Calculated properties

Zn<sub>2</sub>AlSrSi<sub>2</sub> [P-3m1] by GGA-PBEsol => lowest zone-centre optic mode frequency (negative when imaginary) 94.57 1/cm